First-principles data

## amorphous multicomponent oxide with In, Ga and Zn cations in a mole ratio of 1:4:1, O atom (neighbours Ga at 1.89 Å (which has 4 O), Ga at 1.98 Å (4 O), In at 2.15 Å (5 O), In at 2.39 Å (6 O); 2.85 Å from the defect) at an O vacancy (charge +1; the missing O was bonded to 1 In, 2 Ga and 1 Zn; nearest metals Ga at 1.8 Å, In at 2.3 Å, Zn at 2.7 Å, Ga at 2.8 Å and Zn at 3.2 Å)
HSE06 on r2SCAN geometries results
remark: a learned potential made the glass; this form is never the stable one in HSE06
local s spin magnetization inside the PAW sphere: 0.011 electrons
p contribution to the atom's net spin in its projector augmented-wave (PAW) sphere: 0.065 electrons